DFT results

[r2SCAN] Sr2Ni3RhGe4 in P-4m2: volume = 17.6 Å³/atom
[r2SCAN] D019 TiCo3 in P63/mmc: Curie temperature = 833 K, mean field temperature = 1080 K, Curie Weiss temperature = 1080 K, magnon bandwidth = 850 meV
[r2SCAN] Y6Zn5Si in Cmmm: formation energy = -0.44 eV/atom
[r2SCAN] RaCoCm2S5 in I4/mcm: hole mass (in the ab plane) = 0.72 m_e, hole mass (along c) = 1.3 m_e
[r2SCAN] Ag2Te4O11 in P-1: electrons per atom (filled shells, O 2p) = 5.0, band centre from the valence band top (filled shells, O 2p) = -3.44 eV
[r2SCAN] ReGa5 in Cmce: mean Bader charge (Re) = -0.76 e, mean Bader charge (Ga) = 0.15 e
[r2SCAN+SOC] LiPd7 in Fm-3m: spin magnetisation = 0.24 T
[r2SCAN+rVV10] C12H16FeN2O8 in C2/m: elastic constant (C11) = 25.3 GPa, elastic constant (C12) = 9.4 GPa, elastic constant (C13) = 20.3 GPa, elastic constant (C22) = 26.7 GPa, elastic constant (C23) = 17.7 GPa, elastic constant (C33) = 61.7 GPa
[r2SCAN+SOC] Ta3SI7 in P3m1: valence spin splitting = 27 meV, valence spin splitting coefficient α = 0.18 eV Å, conduction spin splitting = 12 meV, conduction spin splitting coefficient α = 0.15 eV Å
[r2SCAN] Sc6Co2Ga in Immm: electrons per atom (filled shells, Sc 3d) = 1.8, band centre from the Fermi level (filled shells, Sc 3d) = -1.39 eV, electrons per atom (filled shells, Co 3d) = 8.0, band centre from the Fermi level (filled shells, Co 3d) = -1.72 eV, electrons per atom (filled shells, Ga 4s) = 1.3, band centre from the Fermi level (filled shells, Ga 4s) = -6.32 eV
[r2SCAN] La2NiCu3 in Pmm2: shear modulus = 12.4 GPa, Young's modulus = 35.3 GPa, Poisson ratio = 0.42, density = 7.21 g/cm³, hydrostatic bulk modulus = 74.2 GPa, universal anisotropy index = 1.8
[r2SCAN] K2TiSi3O9 in R3: gap slope with pressure = 16.7 meV/GPa, calculated gap slope with log volume = -0.82 eV, calculated least direct gap slope with log volume = -0.61 eV, hydrostatic bulk modulus = 49.1 GPa
[r2SCAN] Hf2BiAs in P63/mmc: mean Bader basin volume (Hf) = 15.4 Å³, mean Bader basin volume (Bi) = 33.1 Å³, mean Bader basin volume (As) = 25.7 Å³
[HSE06] MnFeCl5 in C2/c: sizes of the largest moments within atomic spheres (Mn) = 4.40 μB, sizes of the largest moments within atomic spheres (Fe) = 3.91 μB, sizes of the largest moments within atomic spheres (Cl) = 0.12 μB
[r2SCAN] YScAg2 in P4/mmm: interband ε2 (0.5 eV) = 72, interband ε2 (0.75 eV) = 45, interband ε2 (1 eV) = 14, interband ε2 (1.25 eV) = 8.1, interband ε2 (1.5 eV) = 7.8, interband ε2 (2 eV) = 6.3
[r2SCAN] Ca2Pd4GeSb3 in P-4m2: mean Bader charge (Ca) = 1.46 e, mean Bader charge (Pd) = -0.69 e, mean Bader charge (Ge) = 0.01 e, mean Bader charge (Sb) = -0.06 e
[r2SCAN shifted to the HSE06 gap] Tl3Sc2CrS6 in C2/m: refractive index at 589 nm (along a) = 3.37, refractive index at 589 nm (along b) = 3.42, refractive index at 589 nm (perpendicular to the ab plane) = 3.54
[r2SCAN+rVV10] C24H12Cl4FeO10S8 in C2/m: spin polarisation of current = 1 %
[r2SCAN] Ti2FeNiIr2Al2 in P-4m2: electrons per atom (filled shells, Ti 3d) = 2.9, band centre from the Fermi level (filled shells, Ti 3d) = -2.87 eV, electrons per atom (filled shells, Fe 3d) = 7.0, band centre from the Fermi level (filled shells, Fe 3d) = -1.77 eV, electrons per atom (filled shells, Ni 3d) = 8.9, band centre from the Fermi level (filled shells, Ni 3d) = -2.25 eV
[r2SCAN] BaEu2V2O8 in R-3m: electron density of states mass = 3.1 m_e, effective density of conduction states at 300 K = 1.4e+20 per cm³, distance to the next conduction band of its spin = 0.22 eV, distance to the conduction bottom of the other spin = 0.23 eV, hole density of states mass = 42 m_e, effective density of valence states at 300 K = 6.8e+21 per cm³
[r2SCAN] La3Ir7Zn2 in R-3m: colour CIELAB (L*) = 83, colour CIELAB (a*) = 0.00, colour CIELAB (b*) = 4, colour CIELAB (C*) = 4
[r2SCAN+rVV10] La2NiSb in Pnma: net magnetic moment = 0.00 μB/atom
[r2SCAN] ScW2Mo3 in P4/mmm: interband ε2 (0.5 eV) = 66, interband ε2 (0.75 eV) = 45, interband ε2 (1 eV) = 68, interband ε2 (1.25 eV) = 45, interband ε2 (1.5 eV) = 37, interband ε2 (2 eV) = 30
[r2SCAN] BaLa4Si3O13 in P63: electron density of states mass = 24 m_e, effective density of conduction states at 300 K = 3e+21 per cm³, distance to the next conduction band = 0.00 eV, hole mass = 2.9 m_e, hole density of states mass = 4.0 m_e, effective density of valence states at 300 K = 2e+20 per cm³
[r2SCAN+rVV10] C28H40B2N8Ni in P-1: mean Bader basin volume (N) = 10.4 Å³, mean Bader basin volume (H) = 6.6 Å³, mean Bader basin volume (Ni) = 10.9 Å³, mean Bader basin volume (B) = 2.0 Å³, mean Bader basin volume (C) = 9.4 Å³
[r2SCAN] CuZn2AsO6 in C2/c: distance to the next valence band = 0.00 eV
[r2SCAN+rVV10] CsSrAlSe3 in Cmcm: formation energy = -1.64 eV/atom
[r2SCAN] CsCdScO3 in Cmcm: field gradient Vzz (Sc) = -1.26 ×10²¹ V/m², field gradient's asymmetry (Sc) = 0.65, quadrupole coupling size (Sc) = 6.71 MHz, highest NQR line (Sc) = 1.37 MHz
[r2SCAN] hashemite (BaCrO4): electron density of states mass = 11 m_e, effective density of conduction states at 300 K = 9.4e+20 per cm³, distance to the next conduction band = 0.00 eV, hole mass = 5.1 m_e, hole density of states mass = 9.7 m_e, effective density of valence states at 300 K = 7.6e+20 per cm³
[r2SCAN] ThCo2Si2 in I4/mmm: bulk modulus = 157 GPa
[r2SCAN] Na3GaNp3S8 in R-3m: spin polarisation of current = 100 %
[r2SCAN] CaMg14Ti in P-6m2: log moment slope with log volume = 0.62, hydrostatic bulk modulus = 38.6 GPa